Simulation summary

ErCoZn in Imma by PBEsol -> ΔH_f -0.2 eV atom⁻¹